| compound | symmetry | system | functional | remark | result |
|---|---|---|---|---|---|
| RuGa2 | Fddd | substitutional Pb impurity at the Ga site, 1 in 32 | r2SCAN | - | unit-cell edge length a 4.760 Å; b-axis length 8.243 Å; c lattice constant 8.714 Å; avg. dopant–NN distance (10 neighbors) 2.785 Å; relative variation of the volume per atom 1.787 % |
| Mg4Pt3 | R-3m | (0001) surface, 7.1 Å film | PBEsol | - | workfunction 3.23 eV |
| SrAg3Se3 | R-3 | neutral interstitial B atom, 28-atom cell | mBEEF | - | N(E) within ~0.4 eV of E_F 0.308 states/eV per atom |
| thortveitite-type scandium digermanate | - | substitutional Ti impurity at the Sc site, 1 in 6 | r2SCAN | doubtful: the cell's symmetry or starting geometry may have kept it from a lower structure | theoretical largest energy gap near the Fermi level 4.209 eV; theoretical gap between the highest occupied and lowest unoccupied levels 0.444 eV |
| MnNiF6 (11-20) | R-3 | 4.9 Å film | HSE06 | - | ionization energy 9.86 eV |
| rock salt indium monoarsenide | Fm-3m | substitutional Mn impurity at the In site, 1 in 16 | r2SCAN | doubtful | total spin magnetic moment of the cell 2.449 Bohr magnetons |
| Pd2Ag7 | P-62m | substitutional In impurity at the Ag site (13-fold site), 1 in 21 | PET-OMAD-S (machine-learned potential) | - | ΔE_sub -0.87 eV |
| IrAs3 | Im-3 | Co substituting for Ir, 1 in 8 | PET-OMat-S (machine-learned potential) | - | ΔE_sub 0.56 eV |
| MgZn2S2Se | P3m1 | neutral Mg vacancy (next to 4 S), 48-atom cell, from the pure elements | r²SCAN+D3(BJ) | - | energy of formation 6.24 eV |
| RhAsS | P213 | - | HSE06 | - | volume 16.0 Å³/atom |
| Y5Ru4Ni | P4/mmm | - | MACE-MPA-0 (machine-learned potential) | - | volume 19.9 Å³/atom |
| BaGa2Ge2 | I4/mmm | - | WC | - | theoretical band gap 0.00 eV |
| MgMn2Rh3 | P4/mmm | - | PBEsol | without LO-TO splitting | maximum zone-center phonon frequency (no LO-TO splitting) 306 cm^-1 |
| GdNbO4 | C2/c | (110) surface, 4.8 Å film | PBEsol | - | ionization energy 6.07 eV |
| Nb5In (110) | P4/mmm | 9.6 Å film | HSE06 | - | N(E) within ~0.2 eV of E_F 0.819 states/eV per atom |
| SrPdGa2 | R-3m | (11-20) surface, 8.6 Å film | LDA | - | N(E) within ~0.2 eV of E_F 0.711 states/eV per atom |
| Mg2Pd2Ga3 | C2/m | - | r2SCAN | - | shortest nearest-neighbor distance 2.517 Å |
| CaLa2Pd | - | (100) slab, about 11 Å thick (on the ordered crystal's own axes), with Mg for the outermost Ca | PBEsol | - | N(E) within ~0.2 eV of E_F 1.142 states/eV per atom |
| Pd2Cu2Ag3 | Cm | - | PET-OMat-S (machine-learned potential) | - | isotropic aggregate V_S 1.805 km/s; θ_D from elastic constants 243.7 K |
| Sr2GaSbP | P21/m | (010) surface, 4.4 Å film | r²SCAN+SOC | - | electron affinity χ 3.35 eV |
| YZr5N6 | C2/m | - | r2SCAN | - | unit-cell edge length a 5.672 Å; b-axis length 9.809 Å; c lattice constant 5.671 Å |
| Cu2CdSiS3Se | Cm | - | PET-OMat-S (machine-learned potential) | - | compression modulus 70 GPa |
| La2Au3Zn6 | P31m | neutral Au monovacancy, 33-atom cell | HISS | - | N(E) within ~0.4 eV of E_F 0.465 states/eV per atom |
| NbCuAl (110) | I4mm | 12.2 Å film | PBEsol | - | workfunction 4.26 eV |
| Rh2AgSn2 (100) | P4/mbm | 11.3 Å film | r2SCAN | - | mean nearest-neighbor separation 2.712 Å; film thickness (nucleus to nucleus) 9.842 Å; shortest nearest-neighbor distance 2.634 Å |
| Ge2O3 | R-3 | - | vdW-DF | - | volume 14.9 Å³/atom |
| TiNi3 | I4/mmm | (100) surface, 3.5 Å film | MEAM (force field) | - | surface energy γ 2.28 J/m2 |
| L1₂-ordered Pt3Ag | - | - | PBEsol+U+SOC | - | N(E) within ~0.4 eV of E_F 0.908 states/eV per atom |
| BaCa3Ge2 (110) | Pmc21 | 8.6 Å film | HSE06 | - | theoretical smallest valence-to-conduction band gap at the same k-point 0.474 eV |
| AgZnGaS3 (010) | Cm | 3.8 Å film | HISS | - | ionization energy 6.88 eV |
| CoNi2Cu | R-3m | - | PBEsol | - | enthalpy of formation 0.01 eV atom⁻¹ |
| Sc2RhGeSi (010) | C2/m | 8.0 Å film | r2SCAN | - | mean nearest-neighbor separation 2.531 Å; film thickness (nucleus to nucleus) 6.480 Å; shortest nearest-neighbor distance 2.271 Å |